{"compound": "FeGa7Al24N32", "space_group": "Cm", "method": "HSE06", "calculated band gap [eV]": 3.77}
{"compound": "W₃I₇", "space_group": "No. 15", "method": "r2SCAN", "calculated band gap [eV]": 1.13}
{"compound": "MoGe", "space_group": "No. 198", "method": "HSE06", "calculated band gap [eV]": 0.00}
{"compound": "Y₂Rh₃Ga", "space_group": "No. 166", "method": "r2SCAN", "calculated band gap [eV]": 0.00}
{"compound": "ZnSn₂O₅", "space_group": "No. 63", "method": "HSE06", "calculated band gap [eV]": 2.74}
{"compound": "Na₂HfTe₃", "space_group": "No. 12", "method": "HSE06", "calculated band gap [eV]": 1.55}
{"compound": "wurtzite-derived BeSiN₂", "method": "DD-RSH-CAM", "calculated band gap [eV]": 7.51}
{"compound": "HgZn₂Te₂Se", "space_group": "No. 36", "method": "r2SCAN+rVV10", "calculated band gap [eV]": 0.92}
{"compound": "Mg₂CdZnSe₄", "space_group": "No. 121", "method": "an optimally tuned hybrid with spin-orbit coupling", "calculated band gap [eV]": 3.36}
{"compound": "Ti₂NbSn", "space_group": "No. 225", "method": "PBEsol", "calculated band gap [eV]": 0.00}
{"compound": "GdFeNi₄", "space_group": "No. 65", "method": "r2SCAN", "calculated band gap [eV]": 0.00}
{"compound": "C14 Laves phase MgZn₂", "method": "r2SCAN", "calculated band gap [eV]": 0.00, "experiment": "band gap 0 eV (metallic, no gap)"}
{"compound": "Ca2LaFe2GaO8", "space_group": "Pm", "method": "HSE06", "calculated band gap [eV]": 3.52}
{"compound": "Cs₈Cu₁₆V₇WSe₃₂", "space_group": "No. 1", "method": "HSE06", "calculated band gap [eV]": 1.18}
{"compound": "AuAlS2", "space_group": "P63/mmc", "method": "HSE06", "calculated band gap [eV]": 2.39}
{"compound": "Cu₂ZnSiTe₂Se₂", "space_group": "No. 5", "method": "HSE06", "calculated band gap [eV]": 1.40}